Calculated properties

Q: What does PBEsol+DMFT give for orthorhombic MgScTiS4 (Imma)?
A: The highest long-lived on-site d-electron moment in the paramagnetic (PM) phase is 0.885 μB and the max. instantaneous d moment is 1.521 μB.

Task: estimate the PBEsol+DMFT result for orthorhombic SrCaCu4O6 (Pmm2).
Answer: highest long-lived on-site d-electron moment in the paramagnetic (PM) phase 0.810 μB and max. instantaneous d moment 0.928 μB